Simulation summary

rev-vdW-DF2 predicts that a single Re-for-Mo substitution in a freestanding 2H-MoS2 monolayer strained in plane to εxx = εyy = +2% (remark: depends on the cell's size; such values missed their lab check) has a transition level above valence band (+1/0) of 0.83 eV, a transition level below conduction band (+1/0) of 0.48 eV and a transition level relative to the vacuum level (+1/0) of -5.22 eV.
HSE06 predicts that P in an interstitial position (P(i)) in cubic yttria (Ia-3) (remark: a lower state may be missing; an unsure finite-size correction; the host's gap may be too narrow; this method missed its lab check) has a transition level above valence band (+5/+3) of 2.29 eV and a transition level below conduction band (+5/+3) of 3.37 eV.
HSE06 gives C on the N site (C(N)) in w-aluminum nitride (spin magnetic moments of 2 and 1 μB in charge states +1 and 0, respectively) a transition level above valence band (+1/0) of 0.71 eV and a transition level below conduction band (+1/0) of 4.89 eV.
DD-r2SCAN gives the vacancy–B complex (Va(C)–B(Si)) in 4H-silicon carbide (most stable configuration of each charge state) (remark: its two charges lie on unlike sites or axes; not checked against measurements) a transition level above valence band (+1/0) of 2.28 eV, a pressure coefficient of the transition level's height above the valence band (+1/0) of 1 meV/GPa and a pressure coefficient of the transition level's depth below the conduction band (+1/0) of 2 meV/GPa.
HSE06 gives Cu on the In site (Cu(In)) in cubic indium(III) oxide (In site with O coordination number 6 and average bond distance 2.18 Å, supercell moment 2 μB for charge 0, 1 μB for charge -1, metastable atomic arrangement for charge -1) a transition level above valence band (0/-1) of 1.74 eV and a transition level below conduction band (0/-1) of 0.86 eV.
r2SCAN+rVV10 with HSE06 band edges predicts that interstitial Ru in α-As2Te3 (C2/m) (remark: a lower state may be missing; spin-orbit coupling matters here, and is left out; less sure for a partly filled d or f shell; this method missed its lab check) has a transition level above valence band (+2/0) of 0.39 eV and a transition level below conduction band (+2/0) of 0.37 eV.
r2SCAN+rVV10 + SOC predicts that a single O-for-N substitution at an inner site of unsupported monolayer WSi2N4 (remark: one charge is never the lowest in HSE06 (negative U); such values missed their lab check) has a transition level above valence band (+1/0) of 1.52 eV, a transition level below conduction band (+1/0) of 0.71 eV, a transition level relative to the vacuum level (+1/0) of -3.70 eV, a transition level above valence band (0/-1) of 1.63 eV, a transition level below conduction band (0/-1) of 0.60 eV and a transition level relative to the vacuum level (0/-1) of -3.58 eV.
HSE06 on r2SCAN geometries gives an extra Ru atom in hydrogenated amorphous silicon, with 10% H (mean over cells' lowest sites) (remark: not checked against measurements; a learned potential made the glass; an electronic state is unsure; charge or spin leaves the guest in some cells; inside a band) a transition level above valence band (+2/+1) of -0.05 eV.
rev-vdW-DF2 predicts that a single Ti adatom on a suspended Sb monolayer with the buckled hexagonal structure (remark: such values missed their lab check) has a transition level above valence band (+1/0) of 0.04 eV, a transition level below conduction band (+1/0) of 1.18 eV, a transition level relative to the vacuum level (+1/0) of -4.92 eV, a transition level above valence band (0/-1) of 1.06 eV, a transition level below conduction band (0/-1) of 0.16 eV and a transition level relative to the vacuum level (0/-1) of -3.90 eV.
DD-RSH-CAM gives Li on the Ti site (Li(Ti)) in anatase (titanium dioxide) a transition level above valence band (+2/+1) of 1.47 eV, a transition level below conduction band (+2/+1) of 3.19 eV, a transition level above valence band (+1/0) of 1.92 eV and a transition level below conduction band (+1/0) of 2.74 eV.
dielectric-dependent range-separated hybrid r2SCAN predicts that In on Sn's site beside a vacancy of S in free-standing monolayer 1T-SnS2 (remark: such values missed their lab check) has a transition level above valence band (+1/0) of 2.30 eV, a transition level below conduction band (+1/0) of 1.28 eV, a transition level relative to the vacuum level (+1/0) of -5.72 eV, a transition level above valence band (0/-1) of 2.68 eV, a transition level below conduction band (0/-1) of 0.91 eV and a transition level relative to the vacuum level (0/-1) of -5.35 eV.
DD-RSH-CAM + a hydrogenic model with r2SCAN's band mass predicts that Li in an interstitial position (Li(i)) in 2H-tungsten disulfide (P6_3/mmc) (remark: a lower state may be missing; this method missed its lab check) has a transition level above valence band (+1/0) of 1.54 eV and a transition level below conduction band (+1/0) of 0.08 eV.
r2SCAN+rVV10 + SOC predicts that Sb_Ge in a puckered GeSe single layer without substrate (remark: the same atoms are lower as another defect; an unsure charge correction; such values missed their lab check) has a transition level above valence band (-1/-2) of 2.01 eV, a transition level below conduction band (-1/-2) of -0.44 eV and a transition level relative to the vacuum level (-1/-2) of -2.96 eV.
HSE06 predicts that interstitial Pd in monoclinic HfO2 (P21/c) (remark: a lower state may be missing; less sure for a partly filled d or f shell; a charge may not be stable; the host's gap may be too narrow; this method missed its lab check) has a transition level above valence band (+2/+1) of 2.94 eV, a transition level below conduction band (+2/+1) of 2.75 eV, a transition level above valence band (+1/0) of 3.15 eV and a transition level below conduction band (+1/0) of 2.53 eV.
r2SCAN predicts that Ag on Ga's site in wurtzite GaN (P63mc) (net spin 1 μB at charge -1 and 0 μB at charge -2, in a metastable form at charge -1) (remark: this method missed its lab check) has a transition level above valence band (-1/-2) of 1.51 eV and a transition level below conduction band (-1/-2) of 0.86 eV.
r2SCAN gives the vacancy–P complex (Va(O)–P(Si)) in quartz (silica) (P3_221) (total magnetic moment 0 μB for q = +3 and 1 μB for q = +2, metastable configuration at q = +3) (remark: the pair isn't bound at some charges; an unsure charge correction; one charge would lose its carrier to a band; this method missed its lab check) a transition level above valence band (+3/+2) of -0.55 eV and a transition level below conduction band (+3/+2) of 7.16 eV.
r2SCAN+rVV10 gives titanium ad-atom on a free-standing GaS sheet one layer thick (remark: the same atoms are lower as another defect; such values missed their lab check) a transition level above valence band (0/-1) of 2.74 eV, a transition level below conduction band (0/-1) of 0.07 eV and a transition level relative to the vacuum level (0/-1) of -3.76 eV.
HSE06 predicts that a vacant Si site (Va(Si)) in zinc-blende GeSi (chemically ordered alloy, most stable configuration at every charge state) (remark: the spin is unsure; not checked against measurements) has a transition level above valence band (0/-1) of 0.49 eV, a pressure coefficient of the transition level's height above the valence band (0/-1) of 38 meV/GPa and a pressure coefficient of the transition level's depth below the conduction band (0/-1) of -55 meV/GPa.
HISS gives O in an interstitial position (O(i)) in β-silicon nitride (spin magnetic moments of 1 and 0 μB in charge states -1 and -2, respectively) (remark: one charge is never the lowest (negative U); this method missed its lab check) a transition level above valence band (-1/-2) of 2.86 eV and a transition level below conduction band (-1/-2) of 3.77 eV.
HSE06 gives interstitial Cl in zinc-blende ZnSe (F-43m) (remark: a lower state may be missing; the host's gap may be too narrow; this method missed its lab check) a transition level above valence band (+1/-1) of 1.33 eV and a transition level below conduction band (+1/-1) of 1.09 eV.
HSE06 predicts that W in an interstitial position (W(i)) in fluorite cerium dioxide (remark: a lower state may be missing; spin-orbit coupling matters here, and is left out; less sure for a partly filled d or f shell; r2SCAN misplaces the host's 4f levels; an unsure finite-size correction; the host's gap may be too narrow; this method missed its lab check) has a transition level above valence band (+6/+4) of 1.83 eV and a transition level below conduction band (+6/+4) of 1.79 eV.
r2SCAN gives Pd on Al's site in α-Al2O3 (R-3c) (in its lowest form at each charge) (remark: not checked against measurements) a transition level above valence band (0/-1) of 2.98 eV, a pressure coefficient of the transition level's height above the valence band (0/-1) of 20 meV/GPa and a pressure coefficient of the transition level's depth below the conduction band (0/-1) of 30 meV/GPa.
r2SCAN+rVV10 gives H atom adsorbed on the surface of a freestanding 1T-PtS2 monolayer (remark: such values missed their lab check) a transition level above valence band (+1/0) of 0.95 eV, a transition level below conduction band (+1/0) of 1.11 eV, a transition level relative to the vacuum level (+1/0) of -5.73 eV, a transition level above valence band (0/-1) of 1.80 eV, a transition level below conduction band (0/-1) of 0.26 eV and a transition level relative to the vacuum level (0/-1) of -4.88 eV.
HSE06 gives tin ad-atom on a free-standing SnO sheet one layer thick (remark: such values missed their lab check) a transition level above valence band (+1/0) of 1.73 eV, a transition level below conduction band (+1/0) of 2.26 eV, a transition level relative to the vacuum level (+1/0) of -4.37 eV, a transition level above valence band (0/-1) of 2.94 eV, a transition level below conduction band (0/-1) of 1.06 eV and a transition level relative to the vacuum level (0/-1) of -3.16 eV.